Crystal, Case, Functional, Remark, Result
bare (100)-oriented MgO surface, "one impact of a neutral 25 eV H atom, incident along the normal, aimed at a point 0.1 Å from the highest Mg atom, on a line that passes 0.10 Å from Mg at the top and 0.09 Å from O 2.1 Å below the top, slab at 0 K, at the moment of the greatest force on the projectile", r2SCAN molecular dynamics, "the pseudopotentials make the closest collision's repulsion too high; one trajectory, not a mean", "force on the bombarding species 100.9 eV/Å; internuclear distance between the projectile and the closest Mg atom 0.68 Å; depth of the projectile relative to the highest host atom (positive below, negative above) -0.61 Å; projectile kinetic energy 0.89 eV"
"reconstructed, unterminated β-Si3N4(0001) slab", "one impact of a neutral 50 eV Ar atom, incident at 75° from the normal, on a line that passes 0.98 Å from N at the top and 1.38 Å from Si 0.6 Å below the top, slab at 0 K, at the moment of the greatest force on the projectile", r2SCAN molecular dynamics, "one trajectory, not a mean", "force on the bombarding species 19.2 eV/Å; internuclear distance between the projectile and the closest N atom 1.63 Å; depth of the projectile relative to the highest host atom (positive below, negative above) -1.32 Å; projectile kinetic energy 38.24 eV"
"initially bare TiN(100), after adding 8.4 Cl per nm²", "one impact of a neutral 50 eV Ar atom, incident along the normal, aimed at a point 0.1 Å from the highest atom, which is Cl, on a line that passes 0.10 Å from Cl 2.2 Å above the top and 0.10 Å from Ti at the top, slab at 0 K, at the moment of the greatest force on the projectile", r2SCAN molecular dynamics, "one trajectory, not a mean", "force on the bombarding species 75.6 eV/Å; internuclear distance between the projectile and the closest Cl atom 1.33 Å; depth of the projectile relative to the highest host atom (positive below, negative above) -3.30 Å; projectile kinetic energy 14.98 eV"
GaN(0001) surface with Cl at three-quarter coverage with respect to the top Ga layer, "one impact of a neutral 25 eV Ar atom, incident along the normal, aimed at a point 0.1 Å from the middle of the widest gap between the top atoms, on a line that passes 0.89 Å from Ga 0.1 Å below the top and 0.96 Å from N 0.7 Å below the top, slab at 0 K, at the moment of the greatest force on the projectile", r2SCAN molecular dynamics, "one trajectory, not a mean", "force on the bombarding species 31.6 eV/Å; internuclear distance between the projectile and the closest Ga atom 1.63 Å; depth of the projectile relative to the highest host atom (positive below, negative above) -0.94 Å; projectile kinetic energy 7.02 eV"
"fluorinated m-HfO2(-111) holding 18.3 F/nm², after 2.3/nm² exchanges of O for 2 F", "one impact of a neutral 25 eV Ar atom, incident along the normal, on a line that passes 1.32 Å from F 1.0 Å above the top and 0.56 Å from Hf 0.5 Å below the top, slab at 0 K, at the moment of the greatest force on the projectile", r2SCAN molecular dynamics, "one trajectory, not a mean", "force on the bombarding species 36.9 eV/Å; internuclear distance between the projectile and the closest Hf atom 1.78 Å; depth of the projectile relative to the highest host atom (positive below, negative above) -1.00 Å"
amorphous SiO2 carrying 2.1 Me3SiO and 2.1 OH per square nanometre, "one impact of a neutral 25 eV Ar atom, incident along the normal, aimed at a point 0.1 Å from the highest Si atom, on a line that passes 1.55 Å from H 1.8 Å above the top and 1.67 Å from H 1.9 Å above the top, slab at 0 K, at the moment of the greatest force on the projectile", r2SCAN molecular dynamics, "one trajectory, not a mean; a learned potential made the glass", "force on the bombarding species 36.4 eV/Å; internuclear distance between the projectile and the closest Si atom 1.57 Å; depth of the projectile relative to the highest host atom (positive below, negative above) -1.45 Å"
two-dimensional WSe2 monolayer, "one impact of a neutral 35 eV Ar atom, incident along the normal, aimed at a point 0.1 Å from the highest atom, which is Se, on a line that passes 0.10 Å from Se at the top and 1.81 Å from W 1.7 Å below the top, slab at 0 K, at the moment of the greatest force on the projectile", r2SCAN molecular dynamics, "one trajectory, not a mean", "force on the bombarding species 72.4 eV/Å; internuclear distance between the projectile and the closest Se atom 1.46 Å; depth of the projectile relative to the highest host atom (positive below, negative above) -1.33 Å; projectile kinetic energy 6.15 eV"
free sheet of graphene, "one impact of a neutral 25 eV Kr atom, incident along the normal, aimed at a point 0.1 Å from the highest C atom, on a line that passes 0.10 Å from C at the top and 1.36 Å from C at the top, slab at 0 K, at the moment of the greatest force on the projectile", r2SCAN molecular dynamics, "one trajectory, not a mean", "force on the bombarding species 19.1 eV/Å; internuclear distance between the projectile and the closest C atom 1.87 Å; depth of the projectile relative to the highest host atom (positive below, negative above) -1.35 Å; projectile kinetic energy 9.99 eV"
freestanding monolayer h-BN, "one impact of a neutral 25 eV H atom, incident along the normal, on a line that passes 0.71 Å from B at the top and 0.73 Å from N at the top, slab at 0 K, at the moment of the greatest force on the projectile", r2SCAN molecular dynamics, "one trajectory, not a mean", "force on the bombarding species 25.0 eV/Å; internuclear distance between the projectile and the closest B atom 0.79 Å; depth of the projectile relative to the highest host atom (positive below, negative above) -0.34 Å; projectile kinetic energy 14.31 eV"